Simulation summary

HSEsol predicts that Be1 Hg1 Te2 (I4̄2d, no. 122) has a calculated minimum direct energy gap of 1.94 eV, a calculated E$_g$ (with SOC) of 1.62 eV, a crystal density of 7.12 g/cm3 and an E$_{hull}$ (compound itself excluded from the hull) of 18 meV per atom.
r2SCAN+rVV10 gives Na$_2$Sb$_3$Te$_6$ (C2/m) a mean atomic volume of 32.5 Å^3/atom.
r2SCAN+rVV10 gives Sc$_9$O$_5$Te$_5$ (P4/n) a net magnetic moment μ of 0.00 μ_B/atom.
r2SCAN meta-GGA predicts that Sr$_2$Mg$_3$Al (P6$_3$/mmc) has a crystal density of 2.62 g/cm3, an E$_{hull}$ (compound itself excluded from the hull) of 20 meV per atom, an E$_{coh}$ per atom of 2.19 eV per atom and a DOS(E$_F$) of 0.59 per eV per atom.
r2SCAN meta-GGA predicts that the (112) surface of MgBe7Cd8Sn16P32 (P-4) (remark: may be polar) has a γ$_{surf}$ of 0.87 J/m².
r2SCAN meta-GGA predicts that Mg$_3$In$_5$ (I4/mmm) has an enthalpy of formation of -0.10 eV per atom.
r2SCAN meta-GGA gives Ca$_{16}$PtSi$_7$O$_{32}$ (P1) a shear modulus μ of 48 GPa and an elastic modulus of 123 GPa.
r2SCAN+rVV10 predicts that Y$_3$Te$_2$ (P$\bar{3}$m1) has an incompressibility of 57 GPa.
G0W0 from r2SCAN gives SrCaPb (Pnma) a calculated electronic energy gap E$_g$ in the G0W0 approximation of 0.72 eV.
r2SCAN meta-GGA predicts that the (110) surface of MgB12 (Fm-3m) has a workfunction of 4.68 eV.
r2SCAN, against HSE06's band edges predicts that Se$_{\mathrm{Zr}}$ in Er$_4$Zr$_3$O$_{12}$ (P$\bar{1}$) (remark: 4f levels left out) has a donor depth below E$_c$ of 4.42 eV, an E$_A$ − E$_V$ of 3.55 eV and a deepest defect level measured from the nearest band edge of 2.30 eV.
DFT (PBEsol) predicts that CeCoGa (C2/m) has a shear modulus μ of 48 GPa and an elastic modulus of 123 GPa.
r2SCAN meta-GGA predicts that ScTi$_{16}$Fe$_{15}$ (Fm$\bar{3}$m) has an enthalpy of formation of -0.16 eV per atom.
r2SCAN with the RPA's correction gives Cu$_6$ZnSi (P$\bar{6}$m2) a RPA-corrected average energy of a set of vacancies of 0.81 eV.
r2SCAN meta-GGA gives neutral V$_{\mathrm{In}}$ in Cu$_2$MgIn$_2$S$_5$ (Cm) a ΔM$_{tot}$ per vacancy of 2.44 Bohr magnetons.
r2SCAN+U gives PtCrSbO$_6$ (P4$_2$nm) an incompressibility of 236 GPa.
the study of a defect in HSE06 (with r2SCAN's lattice and size correction) gives Mg$_{\mathrm{i}}$ in calcium-ferrite-type CaGa$_2$O$_4$ (Pnma) a HSE06 donor charge transition level below the conduction band minimum of 0.65 eV and a HSE06 ionization energy of the deepest defect level, measured from the nearer band edge of 0.65 eV.
r2SCAN+rVV10 predicts that KCuHfS3 (Cmcm) (temperature: 900, phases: crystal) has a volume of the crystal at 900 K from ab initio molecular dynamics of 22.05 Å^3/atom.
r2SCAN meta-GGA predicts that Co$_2$VGe (Fm$\bar{3}$m) has an incompressibility of 222 GPa.
the study of doping limits (r2SCAN, against HSE06's band edges) gives CuMgInTe$_3$ (Cm) an upper limit of the Fermi level under n-type doping, measured down from the CBM of 0.42 eV, a Fermi-level limit for hole doping, measured upward from the top of the valence band of 0.24 eV and a doping limit (lesser of n-type and p-type) of 0.24 eV.
r2SCAN+rVV10 predicts that Ho$_2$NBr$_2$ (R$\bar{3}$m) has an enthalpy of formation of -2.04 eV per atom.
r2SCAN meta-GGA gives Fe3AlSi2 (P-3m1) an enthalpy of formation of -0.28 eV per atom.
G0W0 from r2SCAN (with r2SCAN's spin-orbit coupling added) predicts that ordered ZnTe$_{0.2}$Se$_{0.8}$ (I$\bar{4}$m2) has a calculated minimum direct band gap (G0W0+SOC) of 2.22 eV and a calculated ΔE$_g$ (direct minus fundamental, SOC-corrected G0W0) of 0.00 eV.
r2SCAN meta-GGA gives MgPd$_2$Ag(116) surface (I4/mmm) a γ$_{surf}$ of 1.39 J/m².
r2SCAN meta-GGA gives BaSn$_3$(10$\bar{1}$0) surface (P6$_3$/mmc) (remark: on (10−10), next to Ba and Sn) a r2SCAN energy of H$_2$O fragments coadsorbed on neighboring sites of -0.07 eV.
r2SCAN meta-GGA predicts that SrIr$_2$Zn$_9$ (I4$_1$/amd) has a net magnetic moment μ of 0.00 μ_B/atom.
r2SCAN meta-GGA predicts that LiMg$_{15}$ (P$\bar{6}$m2) has a shear modulus μ of 23 GPa and an elastic modulus of 57 GPa.
r2SCAN+rVV10 gives MgOsO$_4$ (Cmmm) a crystal density of 7.20 g/cm3, an E$_{hull}$ (compound itself excluded from the hull) of -4 meV per atom and an E$_{coh}$ per atom of 5.37 eV per atom.
r2SCAN meta-GGA predicts that Ni$_{\mathrm{i}}$ in Ca$_2$GdO$_3$ (P$\bar{3}$m1) has a net spin moment change of the simulation cell after inserting one nickel atom of 1.88 Bohr magnetons.
r2SCAN meta-GGA predicts that Ba$_3$Ta$_4$O$_{12}$ (P4/mmm) has a net magnetic moment μ of 0.00 μ_B/atom.
r2SCAN meta-GGA predicts that Ca$_3$Ag$_3$Ga$_8$(130) surface (Immm) has a workfunction of 3.97 eV.
r2SCAN meta-GGA gives CaNiAl$_9$ (P6$_3$/mmc) a crystal density of 2.93 g/cm3, an E$_{hull}$ (compound itself excluded from the hull) of 2 meV per atom, an E$_{coh}$ per atom of 3.80 eV per atom and a DOS(E$_F$) of 0.29 per eV per atom.